First-principles data

When a neutral Li vacancy in Li2InAlSe4 in I-42m (40-atom cell) is calculated with r2SCAN, the average outward breathing displacement of the defect's nearest neighbours is -0.120 Å and the maximum host-atom displacement is 0.166 Å.
When a neutral Ti vacancy (site 2 of 2) in NbTi3O8 in Immm (36-atom cell) is calculated with r2SCAN, the average outward breathing displacement of the defect's nearest neighbours is 0.136 Å and the maximum host-atom displacement is 0.235 Å.